1. Ag2 S3 Te1(010) surface (Cc), 11.4 Å thick film: HSE06 hybrid DFT EA 3.25 eV